First-principles data

Crystal  Symmetry  System  Method  Remark  Result
InN₃ScY  P3̄m1  biaxial ε∥ = +1.5%, (0001) plane  LAK  -  harmonic average of the effective mass of holes over crystal directions 0.673 m_0
O₈Sn₇Zn  Pmm2  biaxial ε∥ = -0.5%, (001) plane  LDA  -  harmonic average of the effective mass of holes over crystal directions 1.588 m_0
LiGaSiO4  I212121  at 3 GPa  LDA  doubtful  harmonic average of the effective mass of holes over crystal directions 4.275 m_0
GeSe  -  two-dimensional crystal  LDA  -  harmonic average of the effective mass of holes over crystal directions 0.103 m_0
GaH₂O₄Y  Pm  biaxial ε∥ = -1%, (001) plane  PBE  doubtful  harmonic average of the effective mass of holes over crystal directions 1.931 m_0
La4HfZr2O12  R-3  +1% uniaxial strain along [11-20]  PBEsol  -  harmonic average of the effective mass of holes over crystal directions 1.082 m_0; strain energy Es 0.902 meV/atom; uniaxial stress σ (positive in tension) 2.266 GPa
HfZrGe2O8  I-4  -  PBEsol  doubtful  harmonic average of the effective mass of holes over crystal directions 1.412 m_0
orthorhombic Ca₂Si  -  ε_[010] = -1%, uniaxial  PBEsol  doubtful: the gap is so narrow that the bands may be inverted  harmonic average of the effective mass of holes over crystal directions 0.417 m_0
O₆SiSnZn₂  R3  -  PBE+U  -  harmonic average of the effective mass of holes over crystal directions 2.157 m_0
MgZnGe2O6  R3  -  PBEsol  -  harmonic average of the effective mass of holes over crystal directions 2.224 m_0
AgNaO  I4/mmm  -  r2SCAN  -  harmonic average of the effective mass of holes over crystal directions 3.036 m_0
Li₄O₅Te  P1̄  -4.5% biaxial strain parallel to (010), zero out-of-plane strain  PW91  -  harmonic average of the effective mass of holes over crystal directions 2.151 m_0
ClScTe  -  two-dimensional crystal, +1% uniaxial strain along the shortest lattice vector  r2SCAN  -  harmonic average of the effective mass of holes over crystal directions 1.631 m_0; strain energy Es 0.134 meV/atom; in-plane uniaxial stress (+ tensile, − compressive) 0.122 N/m
Cl₃Ga₄N₃  -  two-dimensional crystal, +2% uniaxial strain along the shortest lattice vector  LDA  -  harmonic average of the effective mass of holes over crystal directions 2.152 m_0; strain energy Es 4.204 meV/atom; in-plane uniaxial stress (+ tensile, − compressive) 2.643 N/m
cubic Ba2BiTaO6  Fm-3m  -  PBEsol  -  harmonic average of the effective mass of holes over crystal directions 0.359 m_0
OSn  Pmn2₁  uniaxial [001] strain of +2%, laterally clamped  revPBE+D3(BJ)  doubtful: it relaxed to a cell whose proportions differ from the given one's by over 8%  harmonic average of the effective mass of holes over crystal directions 1.083 m_0; strain energy Es 0.878 meV/atom; uniaxial stress σ (positive in tension) 0.782 GPa
In₂N₅Sc₂Y  Cm  -3% biaxial strain parallel to (001), zero out-of-plane strain  PBE  doubtful  harmonic average of the effective mass of holes over crystal directions 0.476 m_0; strain energy Es 33.76 meV/atom
CdMg₂O₄Zn  Pm  biaxial ε∥ = -1.6%, (001) plane  PBE  doubtful  harmonic average of the effective mass of holes over crystal directions 0.850 m_0
ilmenite-type MgSnO3  R-3  -  PBE  -  harmonic average of the effective mass of holes over crystal directions 1.906 m_0
Mg₆O₇Zn  R3̄m  -  PBE  -  harmonic average of the effective mass of holes over crystal directions 1.694 m_0
AlN₃ScY  Imm2  biaxial ε∥ = +3.6%, (001) plane  mBJ  -  harmonic average of the effective mass of holes over crystal directions 0.539 m_0
BrF₅Li₆  P2/m  at p = 4 GPa  LDA  doubtful  harmonic average of the effective mass of holes over crystal directions 0.544 m_0
AgCu₃O₂  Cmce  biaxial ε∥ = -2%, (001) plane  LDA  -  harmonic average of the effective mass of holes over crystal directions 0.319 m_0; strain energy Es 1.758 meV/atom
Cd₃Cu₂P₁₀  R3m  -  WC  -  harmonic average of the effective mass of holes over crystal directions 0.306 m_0
ordered Mg₀.₂Zn₀.₈O  P3m1  ε_[11̄00] = +1%, uniaxial  PBEsol  -  harmonic average of the effective mass of holes over crystal directions 0.702 m_0; strain energy Es 0.411 meV/atom; uniaxial stress σ (positive in tension) 1.211 GPa
ClHNa₆S₂  C2  -  PBE+D4  doubtful  harmonic average of the effective mass of holes over crystal directions 2.708 m_0
KAuS  Cmcm  -2.4% uniaxial strain along [001]  AM05  -  harmonic average of the effective mass of holes over crystal directions 0.880 m_0
HfO₆Zr₂  C2  ε_[100] = +2.4%, uniaxial  PBEsol  doubtful  harmonic average of the effective mass of holes over crystal directions 2.109 m_0
Al₂O₆ScY  P3̄m1  biaxial ε∥ = +1.6%, (112̄0) plane  LDA  -  harmonic average of the effective mass of holes over crystal directions 1.169 m_0
fluorite-type BaCl₂  -  -  LDA  -  harmonic average of the effective mass of holes over crystal directions 1.052 m_0
RbMg2BO3F2  R32  -  mBJ  -  harmonic average of the effective mass of holes over crystal directions 4.934 m_0
ordered AlTe₀.₅Se₀.₅  R3m  -  r²SCAN+rVV10  -  harmonic average of the effective mass of holes over crystal directions 0.362 m_0